First-principles data

orthorhombic IrAgB [No. 43] by r2SCAN meta-GGA -> colour CIELAB (L*) 75, colour CIELAB (a*) 1, colour CIELAB (b*) 1, colour CIELAB (C*) 2
tetragonal LiCoAs [No. 129] by r2SCAN meta-GGA -> colour CIELAB (L*) 72, colour CIELAB (a*) 0.00, colour CIELAB (b*) 5, colour CIELAB (C*) 5